Computed values

## CuZn4AlS6 [P21]
HSE results
volume: 19.6 Å3/atom